First-principles data

* Ho4B2O9 in P1: PBE (remark: 4f moments left out) net magnetization 0.0 μB/atom
* LiNb3O2N2 in P6_3/mmc: r²SCAN net magnetization 0.0 μB/atom
* Si3As4O12 in R3: PBE net magnetization 0.0 μB/atom
* BaGaSiH in P3m1: PBE net magnetization 0.0 μB/atom
* K2PtBi in Cmcm: r²SCAN net magnetization 0.1 μB/atom
* PrZn2 in Fd-3m: PBE (remark: 4f moments left out) net magnetization 0.0 μB/atom
* galaxite (manganese aluminum oxide): PBE net magnetization 0.0 μB/atom
* Ag3CuVO4 in P-1: r²SCAN+rVV10 net magnetization 0.0 μB/atom
* CuH2F4 in P2_1/c: r²SCAN+rVV10 net magnetization 0.0 μB/atom
* Ca2Ni3F12 in P312: r²SCAN+U (remark: the magnetic order is undecided) net magnetization 0.2 μB/atom
* TlAu3S2 in R-3m: r²SCAN+rVV10 net magnetization 0.0 μB/atom
* Rb2IrO3 in P2_1/m: r²SCAN (remark: the magnetic order is undecided) net magnetization 0.0 μB/atom
* V2O5 in R3: r²SCAN+U net magnetization 0.0 μB/atom
* Y3Sc3NiTe2 in P-62m: PBE net magnetization 0.1 μB/atom
* Sb2TeSe2 in R3m: rev-vdW-DF2 net magnetization 0.0 μB/atom
* Ta9C8S2 in R-3m: r²SCAN+rVV10 net magnetization 0.0 μB/atom
* ZnW3N6 in P6_3/mmc: r²SCAN net magnetization 0.0 μB/atom
* GdIr2B2 in Fddd: r²SCAN net magnetization 1.5 μB/atom
* SrOs2O6 in R32: r²SCAN net magnetization 0.0 μB/atom
* Dy3B8S11Cl3 in P2_1/m: r²SCAN+rVV10 (remark: 4f moments left out) net magnetization 0.0 μB/atom
* LiCaC2N in C2/m: PBEsol net magnetization 0.0 μB/atom
* Zn2WTe2Cl4 in R3m: r²SCAN+rVV10 net magnetization 0.0 μB/atom
* Na2CdGeO4 in I-42m: r²SCAN net magnetization 0.0 μB/atom
* KRh5ZnP2 in P4/mmm: r²SCAN (remark: the magnetic order is undecided) net magnetization 0.0 μB/atom
* KMn4BiAs2 in P4mm: r²SCAN+rVV10 net magnetization 0.0 μB/atom
* Li2ZrV2O5 in C2/m: r²SCAN net magnetization 0.0 μB/atom
* BaNiPdP2 in P4/nmm: r²SCAN net magnetization 0.0 μB/atom
* RuO2F in C2/c: r²SCAN net magnetization 0.0 μB/atom
* Sc2W3Os2Ir in P4/mmm: r²SCAN net magnetization 0.0 μB/atom
* LuScIr2 in Fm-3m: PBE net magnetization 0.0 μB/atom
* LiTaF6 in Fm-3m: HSE06 net magnetization 0.0 μB/atom
* GdMnC2 in Amm2: r²SCAN net magnetization 1.2 μB/atom